A 2D sheet of HfPt3Se8 was studied in PBE, where its ionization potential (IP) equals 5.43 eV. Hf6TaB7 [C2/m] was studied in PBE, where its mean distance between the boron site and the 6 closest atoms equals 2.399 Å.